compound & space group & system & method & remark & result \\
\hline
Al4N3P & No. 36 & nitrogen-site oxygen (site 1 of 2), substitution level 1/18 & BEEF-vdW & doubtful: it includes the strain energy of another functional's geometry & energy of substitution -1.46 eV \\
HfSTe & No. 164 & tellurium-site antimony, substitution level 1/8 & r2SCAN+D3(BJ) & - & a-axis length 3.754 Å; length of lattice vector c 12.83 Å; ⟨dNN⟩ (dopant site, 3-fold coordination) 2.874 Å; atomic volume change ΔΩ/Ω0 -0.325 % \\
(001)-oriented PtPd2Cu surface & No. 63 & 5.7 Å thin film & r2SCAN+D3(BJ) & - & surface formation energy 2.27 J/m² \\
Cu2C3S3 & No. 2 & copper-site ruthenium (site 1 of 3), substitution level 1/8 & HSE03 & - & total magnetization of the cell 0.890 μ_B; maximum site-projected spin moment 1.179 μ_B \\
Ba2LaCu5S6 & No. 12 & sulfur-site antimony (3-fold site), substitution level 1/12 & AM05 & doubtful: it includes the strain energy of another functional's geometry & energy of substitution 2.23 eV \\
chalcopyrite-type ZnSiP2 & - & silicon-site tungsten, substitution level 1/8 & r2SCAN & - & total magnetization of the cell 1.996 μ_B; maximum site-projected spin moment 1.249 μ_B \\
K4ThO4 & No. 12 & neutral antisite thorium on the potassium sublattice (4-fold site), supercell of 27 atoms & PBEsol & doubtful: the cell isn't fully relaxed & computed largest gap near EF 1.573 eV; computed gap between the highest occupied and lowest unoccupied levels 0.000 eV \\
LaYAl2O6 & Imm2 & - & MACE-MPA-0 (machine-learned potential) & - & speed of sound (shear waves, polycrystal) 4.320 km/s; elastic Debye temperature θD 645.7 K \\
ordered Sc3In0.5Ga0.5 & No. 123 & gallium-site silicon, substitution level 1/4 & r2SCAN & - & energy of substitution -0.14 eV \\
Sr2MgAg3Bi4 & No. 115 & neutral silver vacancy defect (4-fold site), supercell of 30 atoms & HSE06 & - & average DOS within approximately ±0.4 eV of the Fermi level 0.142 states/eV per atom \\
Pd5Al2 & No. 2 & neutral antisite palladium on the aluminum sublattice, in the aluminum-rich limit, using a cell of 28 atoms & r2SCAN & - & formation enthalpy 3.03 eV \\
Ru2Al3 & I4/mmm & (110) surface, 4.3 Å film & r2SCAN & - & surface formation energy 2.31 J/m² \\
(001)-oriented Cs2ZrCl4Br2 surface & No. 12 & 12.2 Å thin film & PBEsol & - & computed smallest direct gap 3.278 eV \\
CrCo5Al4 & P4/mmm & (101) surface, 11.1 Å film & PBEsol & - & work function 4.18 eV \\
VPt3S4Se4 & No. 6 & - & r2SCAN-L & - & magnetic moment per atom 0.08 Bohr magnetons per atom \\
Y4N2SSe2 & No. 12 & - & HSE06 & - & computed band-gap energy 2.40 eV \\